Calculated properties

AlH3 (space group R-3c), +2% biaxial strain in the (10-10) plane; LDA; elastic strain energy 1.614 meV per atom; half-trace of the in-plane stress tensor (compression negative) 2.482 GPa